Simulation summary

According to rev-vdW-DF2, the reaction SiBrI2* → SiI2* + Br* on Si-terminated hexagonal MoSi2(10-11) (remark: the surface itself rearranges) has a stretched Br-Si bond length in the TS geometry (bond breaking) of 2.88 angstrom, an imaginary frequency of the transition state (magnitude, rigid slab) of 101 cm-1, a total net Bader charge of the adsorbed species in the TS geometry of -0.51 e and a ΔZPE‡ (forward) of -0.02 eV.

According to r2SCAN + Landauer transport, the θ-CuAl2/Si/θ-CuAl2 stack ((110) leads, Al-terminated bottom lead, Al2-terminated top lead, 8.2 Si atoms/nm²) (stack order bottom → top, close-packed rows ∥) (remark: this method missed its lab check on sharp joins of pure metals; an idealized interface) has a specific resistance of 0.761 fΩ m², an average reflection probability R of 40.5 % and a Landauer conductance divided by cross-sectional area of 0.5323 ×10¹⁵ S/m².

At the transition-state theory with Eckart tunneling on ωB97M-V//ωB97X-D3(BJ) level, the homogeneous gas reaction in which PtCl2(CO) oxidatively adds HI to afford PtHCl2I(CO) (remark: this method missed its lab check on rates; overstated, as the saddle lies below the reactants; may be far slower at low pressure) shows a log10 P_rxn (per collision, T = 100 °C, high-pressure limit) of -0.2, a log10 P_rxn (per collision, T = 200 °C, high-pressure limit) of -0.8, a log10 P_rxn (per collision, T = 300 °C, high-pressure limit) of -1.3 and a log10 P_rxn (per collision, T = 400 °C, high-pressure limit) of -1.6.

At the r2SCAN+rVV10//rev-vdW-DF2 level, the reaction Ir(MeCp)(chd)* → Ir(cyclo[C(CH2)CHCHCHCH])(chd)* + H* on Ir(111) precovered with 7.4 O per nm² (1.61 nm² cell, chd: 1,3-cyclohexadiene) (remark: the same calculation in rev-vdW-DF2 missed its lab check on clean surfaces' barriers; the barrier may be too high, as the path starts above the reactants' lowest state; any barrier to entering the layer is left out) shows a transition-state energy relative to the gas-phase reactant of -0.34 eV.

At the HSE06-D3(BJ)//r2SCAN+rVV10 level, the etch step (*Ge)(*Si)(*SiF)SiF + HF(g) → (*Ge)(*Si)SiF2 + *SiHF (HF breaking the Si-Si dimer bond; Ge in place of one of the site's Si neighbours) on (2×1)-reconstructed Si(100) carrying one F on every dimer atom (1.18 nm² surface cell) (remark: r2SCAN+rVV10 missed its lab check on barriers) shows an activation barrier relative to the adsorbed state of 1.61 eV, a TS energy relative to separated reactants of 1.29 eV and a reverse barrier of 2.70 eV.

At the r²SCAN level, a Zn atom (bonded to 3 O; to 4 O without the defect; 1.81 Å from the defect) at an O vacancy (charge 0; the missing O was bonded to 1 In and 3 Zn; nearest metals Zn at 1.8 Å, Zn at 1.8 Å, Zn at 1.8 Å, In at 2.2 Å and Zn at 3.1 Å) in non-crystalline In-Zn oxide of metal composition In:Zn = 1:3 (remark: such values missed their lab check; a learned potential made the glass; includes a lasting rearrangement of the glass) shows a C_Q(⁶⁷Zn) of 16.5 MHz and an EFG asymmetry parameter η of 0.60.

At the HSE level, Al-Ta co-doped m-Hf0.5Zr0.5O2 (P21/c), 6.25 cat% Al and 6.25 cat% Ta (σ = 0, single SQS configuration, Hf14Zr14Al2Ta2O64) (remark: not checked against measurements) shows an average ion-clamped dielectric constant ε_∞ of 4.38.

At the r2SCAN+rVV10 level, (Y_Hf, V_O) defect pair at the 180° domain wall parallel to (100) in the polar orthorhombic Pca2₁ phase of HfO2 (wall: tetragonal pattern retained and polar layers in register, charge: +1, defect positions: (0.5, 0, 0.5) and (0.25, -0.25, 0.25) in nonpolar parent cell, site: O (CN 3), wall area per complex: 51 Å²) (remark: not checked against measurements; uncorrected for its images' field, which can attract the wall) shows a magnitude of the defect energy difference between the two domains of 0.271 eV.

According to DD-r2SCAN, Mo incorporated on the Ga sublattice (Mo(Ga)) in monoclinic gallium oxide (lowest formation energy configuration for each q) (remark: its two charges lie on unlike sites or axes; not checked against measurements) has a charge-state transition level (2+/3+) referenced to the VBM of 1.75 eV, a pressure derivative of the (+3/+2) level position above the valence-band maximum of -21 meV/GPa and a pressure coefficient of the energy separation from the (+3/+2) level up to the CBM of 66 meV/GPa.

At the transition-state theory on HSE06-D3(BJ)//r2SCAN+rVV10 level, the reaction O-H* + Ta(NMe2)5 → O-Ta(NMe2)4* + HNMe2 (Ta(NMe2)5 = pentakis(dimethylamido)tantalum) at a full inhibitor layer of bis(dimethylamino)dimethylsilane (bound by SiMe2(NMe2)2 + H* → SiC4H12N* + C2H7N; 2.1 per nm²), less one molecule per cell, on a-SiO2 with a surface OH coverage of 4.1 per nm² (at a gas pressure of 10 Pa, in a 1.45 nm² simulation cell) (remark: not checked against measurements; one patch of a glass that a learned potential made; the reference layer relaxed to a lower form; the slab has a lower form; with estimated vibrations) shows a common logarithm of the net per-site reaction rate in s⁻¹ at 150 °C, competition from other reactions ignored of 3.6, a common logarithm of the net per-site reaction rate in s⁻¹ at 250 °C, competition from other reactions ignored of 2.7 and a common logarithm of the net per-site reaction rate in s⁻¹ at 350 °C, competition from other reactions ignored of 2.1.

At the r2SCAN+rVV10 level, the reaction SiMe3(NHSiMe3) → C6H18NSi2* + H* (by C-H scission, with the H going to the surface's N; SiMe3(NHSiMe3) = hexamethyldisilazane) on clean (100) surface of TiN (1.16 nm² supercell) shows a d_TS(H–N) of the bond formed in the reaction of 1.25 angstrom, a C–H separation at the saddle point for the bond that breaks of 1.52 angstrom and a TS imaginary frequency (lower bound) of 1197 cm-1.

At the r2SCAN ΔSCF on r2SCAN+rVV10 geometries level, a C atom (in C6H19HfN4; bonded to 3 H and C; one of 2 alike) of the adsorbed product of the step N-Hf(NEtMe)3* + N2H4 → N-Hf(NEtMe)2(NHNH2)* + HNEtMe (earlier: Hf(NEtMe)4 binds at N-H and loses NEtMe as HNEtMe) on β-Si3N4(0001) surface with 6.0 NH2 and 6.0 NH groups per nm² (coverage 0.67 × 10¹⁴ cm⁻²) (remark: its lab check passed, but had no case like this; the product may have lower forms) shows a C 1s BE (vs. E_vac of the adsorbate-free surface, one-point calibration to experiment) of 288.62 eV.

According to transition-state theory on optB88-vdW//r2SCAN+rVV10, the reaction Hf(OtBu)4 → Hf(OtBu)3* + OtBu* (Hf(OtBu)4 = tetrakis(tert-butoxo)hafnium) at a full inhibitor layer of ethanol (bound by EtOH → C2H5O* + ½ H2; 6.7 per nm²), less one molecule per cell, on bare W(110) surface (at a gas pressure of 10 Pa, in a 1.48 nm² simulation cell) (remark: not checked against measurements; a higher saddle may lie on the way; a product has no bond to the surface, and might desorb; an inhibitor lifts off the surface, over an unknown barrier; from a constrained structure, not a true saddle; includes a rearrangement of the surface; the inhibitors move aside, over an unknown barrier; the product can fall back, so it assumes a further step that takes 1 s; the reference layer relaxed to a lower form; with estimated vibrations) has a common logarithm of the net per-site reaction rate in s⁻¹ at 150 °C, competition from other reactions ignored of -26.3, a common logarithm of the net per-site reaction rate in s⁻¹ at 250 °C, competition from other reactions ignored of -25.5 and a common logarithm of the net per-site reaction rate in s⁻¹ at 350 °C, competition from other reactions ignored of -24.8.

At the r2SCAN+rVV10 level, wurtzite GaN with 25% Sc on the cation sublattice ((0001) thin film, in-plane biaxial strain +2%, one Ga36Sc12N48 quasirandom supercell, homogeneous ferroelectric switching along the path through the planar h-BN-like configuration) (remark: not checked against measurements) shows a transition-state energy for polarization switching, relative to the initial polar state of 282.1 meV per formula unit and an E_reversed − E_initial (dopants fixed in place) of 2.6 meV per formula unit.

At the r²SCAN level, a free-standing 1.5 nm diameter [0001] nanowire of Os (space group P63/mmc) (54 atoms per repeat) (remark: magnetic here, unlike the bulk, perhaps spuriously) shows a mean change in bond length after relaxation, relative to the as-cut structure of -1.2 % and a maximum internuclear distance across the wire of 13.5 angstrom.

According to scalar-relativistic PBE0, an isolated pair of neutral Se and Bi atoms (lowest electronic state found, classical scattering by the repulsive part of the potential, by centre-of-mass energy) (remark: not checked against measurements) has a transport cross-section σ_tr at E = 100 eV of 5.31 Å², a transport cross-section σ_tr at E = 300 eV of 3.40 Å², a transport cross-section σ_tr at E = 1000 eV of 1.94 Å² and a transport cross-section σ_tr at E = 3000 eV of 1.06 Å².

According to LDA on rescaled PBEsol geometries, the step edge parallel to [011] between (100) terraces of aluminum (space group Fm-3m, #225) (vicinal model: unreconstructed (5 -1 1), single-height steps, terrace width = 7.1 Å) (remark: the same calculation in r2SCAN+rVV10 missed its lab check) has a formation energy per step-edge period of 117 meV and an E_step per unit length of 41.4 meV/Å.

According to HSE, amorphous indium gallium oxide (In:Ga = 1:1 in atomic ratio) with interstitial oxygen (at a site where it rests at charge 0 as a peroxide ion, with O bonded to Ga at 1.93 Å, Ga at 1.94 Å, and O bonded to Ga at 1.98 Å, In at 2.15 Å, Fermi level at the conduction band minimum, against ½O2) (remark: a learned potential made the glass; not checked against measurements, and a related check on crystals missed; one site in one model) has an E_f (q = 0) of 1.25 eV.

At the ωB97M-V//r2SCAN+rVV10 level, AlN(0001) with NH2 on three of every four top Al atoms and NH3 on the fourth, with adsorbed C2H6 (non-dissociative adsorption, θ = 1.00 nm⁻²) (remark: not checked against measurements; the slab has an unscreened polarization field) shows an adsorption energy (negative if bound) of -0.23 eV.

At the r²SCAN level, Al-terminated θ-CuAl2(001) under a thin melt-quenched SiO2 layer (surface cell of 144 Å², layer of 40 atoms/nm², ensemble average over 2 samples) (remark: not checked against measurements; a learned potential made the layer) shows a fraction of reflected electrons with conserved in-plane wavevector of 0.53 and an interband share of electron reflection of 0.41.

At the a collision-limit estimate on CCSD(T)//PBE0-D3(BJ) level, the gas-phase reaction ZrCp(OMe)3 → ZrCp(OMe)2 + OMe (remark: not checked against measurements) shows a maximum possible log10 k∞ at 200 °C, k∞ in s⁻¹ of -29.9, a maximum possible log10 k∞ at 300 °C, k∞ in s⁻¹ of -21.2 and a maximum possible log10 k∞ at 400 °C, k∞ in s⁻¹ of -15.1.

According to optB88-vdW//rev-vdW-DF2, the surface reaction Ru(C2H5)_ads → Ru(CH3CH)_ads + H_ads on single-crystal Ru(10-11) (remark: the same calculation in rev-vdW-DF2 missed its lab check) has a reaction barrier measured from the adsorbed reactant of 0.74 eV.

According to rev-vdW-DF2, Al(CH3)3 adsorbed on Al/Ni-terminated NiAl(110) precovered with 0.6 iPr-amd per nm² (1.64 nm² cell, iPr-amd: N,N'-diisopropylacetamidinate) has a nearest surface Ni distance from adsorbate Al of 2.61 angstrom, a d_min(Al_ads-Al_surf) of 2.72 angstrom, a nearest surface Al distance from adsorbate C of 2.21 angstrom and a longest Al–C bond in the adsorbed species of 2.21 angstrom.

At the r²SCAN level, a H interstitial defect adjacent to Si incorporated on the Zr sublattice (H(i)–Si(Zr)) in monoclinic zirconia (charge -1, C1 symmetry, local vibrational mode: the 2nd highest of 6, a bend or wag of H across its bond to Si) (remark: its lab check passed, but had no case like this) shows an ω_harm of 976 cm-1, a wavenumber ν̃ in the harmonic approximation (Si-30 replacing Si-28 on the defect's Si site) of 973 cm-1 and a harmonic vibrational frequency with ¹⁸O substituted for ¹⁶O at an O site 1.63 Å from the defect Si atom of 967 cm-1.

According to HSE06 on r2SCAN geometries, an In atom (neighbours O at 2.10, 2.16, 2.16, 2.16, 2.27 and 2.28 Å; nearest metal Ga at 3.26 Å; 5.2 Å from the defect) at an O vacancy (charge +1; the missing O was bonded to 1 In and 2 Ga; nearest metals Ga at 1.7 Å, In at 2.0 Å, Ga at 2.4 Å, Zn at 2.7 Å and Ga at 3.6 Å) in amorphous oxide with a metal composition of In:Ga:Zn = 1:2:1 (remark: not checked against measurements; a learned potential made the glass; this method's Ga and In couplings were 30 to 70% too small in two measured radicals; the isotropic part lacks core polarization; this form is never the stable one in HSE06) has an isotropic hyperfine constant A_iso of ¹¹⁵In of 41.5 MHz, a ¹¹⁵In A-tensor principal value (smallest by absolute value) of 38.9 MHz, a ¹¹⁵In hyperfine interaction along the principal axis of second-strongest coupling of 39.2 MHz and a ¹¹⁵In hyperfine coupling tensor principal component (largest in magnitude) of 46.3 MHz.

At the r2SCAN+rVV10 level, polar orthorhombic (Pca21) Hf0.5Zr0.5O2 with Ce on 3.12% of the cation sites (stress-free, one quasi-random Zr16Hf15CeO64 cell, uniform polarization reversal with oxygen crossing the cation planes, through Pbcm) (remark: not checked against measurements) shows a transition-state energy for polarization switching, relative to the initial polar state of 146.1 meV per formula unit, an E_reversed − E_initial (dopants fixed in place) of 0.0 meV per formula unit and a spontaneous polarisation along c, taken as half the switched charge of 67.7 μC cm⁻².

At the transition-state theory on rev-vdW-DF2//r2SCAN+rVV10 level, the reaction [CH2O]* + Mo(NtBu)2(NMe2)2 → NMe2* + [CH2O]Mo(NtBu)2(NMe2)* (Mo(NtBu)2(NMe2)2 = bis(tert-butylimido)bis(dimethylamido)molybdenum) at a full inhibitor layer of trimethoxy(propyl)silane (bound by Si(nPr)(OMe)3 → SiC5H13O2* + CH2O* + ½ H2; 2.0 per nm²), less one molecule per cell, on bare Mo(110) surface (at a gas pressure of 10 Pa, in a 1.54 nm² simulation cell) (remark: not checked against measurements; with estimated vibrations) shows an activation energy for reaction out of the adsorbed state from the Arrhenius equation at 250 °C of 1.04 eV, a base-10 logarithm of the unimolecular rate constant from the adsorbed state in s⁻¹ at 250 °C of -0.5, a log10 of the back-reaction rate constant in s⁻¹ at 250 °C of 3.5 and a log10 of the forward rate per site in s⁻¹ at 250 °C, ignoring the reverse reaction of -7.1.

According to r²SCAN, a Mg interstitial defect (Mg(i)) in ordered Hf0.5Zr0.5O2 (space group P-1, #2) (alloy with an ordered atomic arrangement) has a Bader charge of the Mg atom in charge state +2 of 1.72 e and a Bader charge of the Mg atom in charge state +1 of 1.72 e.

At the PBEsol on r2SCAN+rVV10 geometries level, a polar o-phase (Pca21) HfO2 (101) film with 4 layers of metal ions and vacuum on both sides (polar axis ∥ c, adsorbate-free) (remark: not checked against measurements; includes the effect of the field from its faces' net charge) shows a slab energy in excess of the bulk crystal divided by the total area of both surfaces of 1.808 J/m^2 and a relative energy ΔE referenced to monoclinic P21/c bulk of 1086.7 meV per cation.

At the ωB97X-D3(BJ) level, gaseous Ga(OiPr)⁺ (doublet, cation of: isopropoxogallium) shows a charge on the Ga atom from Hirshfeld population analysis (HPA) of 0.81 e, a q_Hirshfeld(OiPr) of 0.19 e, a Hirshfeld spin population ρ_spin(Ga) of 0.48 and a Hirshfeld fragment spin of the propan-2-olato ligand of 0.52.

At the r2SCAN-D4//PBE0-D3(BJ) level, the gas-phase reaction GaH2(SiMe3) → GaH + SiHMe3 (remark: not checked against measurements) shows a ΔH(298 K) of reaction of 76.9 kJ mol⁻¹.

At the r²SCAN level, wurtzite BeO with Zn on 8.33% of the cation sites (stress-free, one quasi-random Be44Zn4O48 cell) (remark: not checked against measurements) shows a squared thickness-mode coupling factor k_t² of 0.4 %.